DFT results

Q: What does r2SCAN with HSE06 band edges give for the HfSi2/Si (001) interface, with Ge segregation (remark: this method failed its lab check)?
A: The n-type SBH is 0.30 eV and the p-type SBH is 0.82 eV.

Task: estimate the r2SCAN+rVV10 result for Fd-3m Gd2Sn2O7(110) on P42/nmc ZrO2(100).
Answer: W_sep 1.75 J/m², shortest distance across the interface 2.01 Å and interface dipole potential -0.25 eV